DFT results

When the (100) surface of Al₂VO₅ in C2/c is calculated with DFT (r2SCAN), the surface formation energy is 1.51 J m-2.

We ran r2SCAN+rVV10 on the (116) surface of In₂AlSb₃ in I-4m2 and found that its surface formation energy is 0.61 J m-2.

When the (20-21) surface of Sc₄GeN₃ in P6₃/mmc is calculated with r2SCAN+rVV10, the surface formation energy is 2.07 J m-2.

We ran r2SCAN+rVV10 on the (01-12) surface of Li3Sc5Se8 in R-3m and found that its surface formation energy is 0.61 J m-2.

When the (210) surface of MnGa₂ in P-1 is calculated with DFT (r2SCAN), the surface formation energy is 0.94 J m-2.

We ran DFT (r2SCAN) on the (110) surface of L12 Fe₃Ga in Pm-3m and found that its surface formation energy is 2.28 J m-2.

We ran DFT (r2SCAN) on the (110) surface of Sc₆Ni₂Pd in Immm (spin-unpolarized) and found that its surface formation energy is 1.33 J m-2.

We ran DFT (r2SCAN) on the (001) surface of SrWN3 in P1 and found that its surface formation energy is 0.80 J m-2.

When the (210) surface of V₆GeP in Pm-3 is calculated with DFT (r2SCAN), the surface formation energy is 2.56 J m-2.

We ran DFT (r2SCAN) on the (001) surface of Ni₄ZnAl₃ in Pmmm (spin-unpolarized) and found that its surface formation energy is 1.71 J m-2.

When the (001) surface of ScFe₆Ga₆ in Immm is calculated with DFT (r2SCAN), the surface formation energy is 1.73 J m-2.

We ran DFT (r2SCAN) on the (10-1) surface of Fe₈Co₂Cu in C2/m and found that its surface formation energy is 2.39 J m-2.

We ran DFT (r2SCAN) on the (001) surface of ordered Sr₀.₅Ca₀.₅Pb₃ in P4/mmm and found that its surface formation energy is 0.47 J m-2.

We ran DFT (r2SCAN) on the (010) surface of Ba₃Ga₄O₉ in P-1 and found that its surface formation energy is 0.92 J m-2.

We ran DFT (r2SCAN) on the (101) surface of CaMgSi (calcium magnesium silicide) in Pnma and found that its surface formation energy is 0.91 J m-2.

We ran DFT (r2SCAN) on the (104) surface of NiRh₃Zn₄ in P4/mmm (spin-unpolarized) and found that its surface formation energy is 1.87 J m-2.

We ran DFT (r2SCAN) on the (311) surface of Th3GeSi in Cmmm and found that its surface formation energy is 1.34 J m-2.

When the (601) surface of Au₆Ga₅ in Cm is calculated with DFT (r2SCAN), the surface formation energy is 0.55 J m-2.

We ran DFT (r2SCAN) on the (10-10) surface of Mn₅Ge₃ in P6₃/mcm and found that its surface formation energy is 1.38 J m-2.

We ran r2SCAN+rVV10 on the (010) surface of monoclinic potassium hexabromotellurate and found that its surface formation energy is 0.19 J m-2.

We ran DFT (r2SCAN) on the (151) surface of V₅Co in Cmmm and found that its surface formation energy is 2.86 J m-2.

When the (111) surface of CeFe₂H₆ in Cmmm is calculated with DFT (r2SCAN), the surface formation energy is 0.81 J m-2.

We ran r2SCAN+rVV10 on the (100) surface of CdZnMnTe₃ in Imm2 and found that its surface formation energy is 0.44 J m-2.

When the (011) surface of Na₂Mo₂O₇ (sodium dimolybdate) in Cmce is calculated with DFT (r2SCAN), the surface formation energy is 0.52 J m-2.